We ran SevenNet-0+D3(BJ) (machine-learned potential) on CuAg2TeS3I (Cm) and found that its cell volume per atom is 23.4 Å³/atom.
When Li2Zn3Te4 (P-43m) (biaxially strained by -1.6% in the (111) plane) is calculated with PBE0@PBE, the calculated bandgap energy is 2.99 eV.